Computed values

Compound, Space group, System, Functional, Remark, Surface energy [J m-2]
NiCuAl4, P-3m1, "(10-10) surface, 7.3 Å film", MS0, doubtful: it includes the strain energy of another functional's geometry, 1.14
RhPtPd₄ (001), "C2/m, #12", 8.4 Å slab, r²SCAN+SOC, doubtful: it includes the strain energy of another functional's geometry, 1.78
La₄SbSe₂S (110), "Imma, #74", 6.1 Å slab, GGA-PBEsol, -, 0.57
LaIrAl (010), "Pnma, #62", 4.2 Å slab, r²SCAN, -, 0.94
BeZn₃S₂Se₂ (11-20), "R3m, #160", 9.5 Å slab, SG4, doubtful: it includes the strain energy of another functional's geometry, 0.42
In4GaP4As, I-4m2, "(100) surface, 4.1 Å film", vdW-DF2, doubtful: it includes the strain energy of another functional's geometry, 0.47
Ti₂MoCu (110), "Fm-3m, #225", 6.5 Å slab, EAM (force field), -, 1.59
AgCuNiSn, Ama2, "(010) surface, 8.9 Å film", HSEsol, doubtful: it includes the strain energy of another functional's geometry, 1.01